DFT results

1. Fe3Ge in Fm-3m, Ag substituting for Fe (next to 4 Fe and 4 Ge), 16.7% Ag: r²SCAN average DOS within approximately ±0.4 eV of the Fermi level 0.522 states/eV per atom, near-E_F spin polarization -36.33 %, total spin magnetic moment of the cell 13.11 Bohr magnetons, maximum site-projected spin moment 2.869 Bohr magnetons
2. orthorhombic manganese aluminum arsenide Mn8Al7As in No. 65, middle pair: HSE06 average DOS within approximately ±0.4 eV of the Fermi level 0.388 states/eV per atom, near-E_F spin polarization -43.50 %, total spin magnetic moment of the cell 57.19 Bohr magnetons, maximum site-projected spin moment 3.764 Bohr magnetons
3. cubic V-Cr-Al compound VCr4Al in No. 216, Mn_Cr defect, substitution level 1/16: PBEsol average DOS within approximately ±0.4 eV of the Fermi level 0.614 states/eV per atom
4. CuAl2-type Cr2B: TASK average DOS within approximately ±0.4 eV of the Fermi level 0.724 states/eV per atom
5. monoclinic lanthanum copper silicide La2CuSi2 in No. 12, Ga_Si defect (3-fold site), substitution level 1/12: r2SCAN+SOC average DOS within approximately ±0.4 eV of the Fermi level 0.601 states/eV per atom
6. monoclinic Nb2O2F3 in No. 15, S_O defect, substitution level 1/8: r2SCAN+D3(BJ) average DOS within approximately ±0.4 eV of the Fermi level 0.297 states/eV per atom
7. orthorhombic Ni-Pt-Ag compound Ni2PtAg5 in No. 65: PBEsol average DOS within approximately ±0.4 eV of the Fermi level 1.046 states/eV per atom, G_H 46.21 GPa, E_VRH 125.9 GPa, ω_max(Γ) of the simulation cell 212.2 cm-1, mixing energy relative to Pt3Ag5 and Ni3Ag5 in the Cmmm structure -14.34 meV per atom, Poisson's ratio (Hill) 0.363
8. Ca2AgZn3Sn4 in C222, Ge substituting for Sn (site 3 of 3), 1 in 12: LDA average DOS within approximately ±0.4 eV of the Fermi level 0.247 states/eV per atom
9. cubic Sc-Cu compound ScCu5 in No. 216: rev-vdW-DF2 average DOS within approximately ±0.4 eV of the Fermi level 0.534 states/eV per atom
10. Pt2Si in I4/mmm: AM05 average DOS within approximately ±0.4 eV of the Fermi level 0.268 states/eV per atom
11. tetragonal V-Cr compound V7Cr in No. 139, Nb_Cr defect, substitution level 1/4: LDA (VWN) average DOS within approximately ±0.4 eV of the Fermi level 1.553 states/eV per atom
12. tetragonal calcium iron boride CaFeB in No. 129: HSE06 average DOS within approximately ±0.4 eV of the Fermi level 0.358 states/eV per atom, near-E_F spin polarization -20.15 %, maximum site-projected spin moment 1.429 Bohr magnetons
13. CoAl3 in P-3m1: HSE06 (remark: doubtful: the run may have ended in a false, metastable or unconverged electronic or spin state) average DOS within approximately ±0.4 eV of the Fermi level 0.334 states/eV per atom, near-E_F spin polarization -10.46 %, maximum site-projected spin moment 1.427 Bohr magnetons
14. triclinic SrMo6PS7 in No. 1, near configuration: PBEsol (remark: doubtful: the cells may differ in a second way, such as a distortion that only some of them made, so their differences needn't come from the stated change) average DOS within approximately ±0.4 eV of the Fermi level 0.450 states/eV per atom, defect pairing energy (negative when pairing is favourable) -1.039 eV
15. TiAl3-type Pd3In in I4/mmm, Be substituting for Pd (site 2 of 2), 1 in 24: PBEsol average DOS within approximately ±0.4 eV of the Fermi level 0.445 states/eV per atom
16. rhombohedral sodium technetium iodide Na2TcI6 in No. 148, Br_I defect, substitution level 1/24: optB88-vdW average DOS within approximately ±0.4 eV of the Fermi level 0.832 states/eV per atom
17. tetragonal Hf-Zn compound Hf2Zn in No. 139, Ti_Hf defect, substitution level 1/18: HSE06 average DOS within approximately ±0.4 eV of the Fermi level 0.508 states/eV per atom
18. trigonal AlNbCN in No. 156: PBEsol average DOS within approximately ±0.4 eV of the Fermi level 0.179 states/eV per atom
19. tetragonal Ti-W-Co compound Ti4WCo3 in No. 123, Zr_Ti defect (next to 4 Co, 6 Ti and 4 W), substitution level 1/16: r2SCAN+SOC average DOS within approximately ±0.4 eV of the Fermi level 0.970 states/eV per atom
20. rhombohedral lanthanum cobalt nickel oxide La2CoNiO6 in No. 148: PBEsol (remark: doubtful: the moment doesn't fit the electron count, so bands are partly filled on this k-mesh) average DOS within approximately ±0.4 eV of the Fermi level 0.532 states/eV per atom, near-E_F spin polarization -46.94 %, maximum site-projected spin moment 0.991 Bohr magnetons
21. CaAu4Al8Si in P4mm: HISS average DOS within approximately ±0.4 eV of the Fermi level 0.214 states/eV per atom
22. trigonal Hf5Se7Te3 in No. 156: r2SCAN+D3(BJ) average DOS within approximately ±0.4 eV of the Fermi level 0.201 states/eV per atom
23. Ca3AuAl3Ge2 in P31m, Tl substituting for Al, 1 in 9: r2SCAN+SOC average DOS within approximately ±0.4 eV of the Fermi level 0.168 states/eV per atom
24. monoclinic Ni-Ag-Cu-Sn compound Ni3AgCu2Sn2 in No. 6: PBEsol average DOS within approximately ±0.4 eV of the Fermi level 0.522 states/eV per atom